[PBEsol] MgBeCd4Se2Te4 (space group C2), -1% uniaxial strain along [010] (remark: without LO-TO splitting): maximum zone-center phonon frequency (no LO-TO splitting) = 430 cm⁻¹
[r2SCAN] ZnAl2S4 (space group P-42m), on the lattice of ZnAl2Se4: mean distance to the closest neighbouring atom = 2.349 Å, mean bond length between the S site and its 3 nearest neighbours = 2.369 Å
[r²SCANh] MgP4 (space group P21/c): calculated bandgap = 1.25 eV
[WC] NaLiCuPS4 (space group I-4) (remark: doubtful: it relaxed to a cell whose proportions differ from the given one's by over 8%): conduction-band effective mass = 1.11 m0